With rev-vdW-DF2, we obtain for atomic N adsorbed on Ru(0001) precovered with 0.6 cymene per nm² (1.59 nm² cell, cymene: p-cymene) a shortest interfacial N–Ru bond, adsorbate N to surface Ru of 1.91 Å.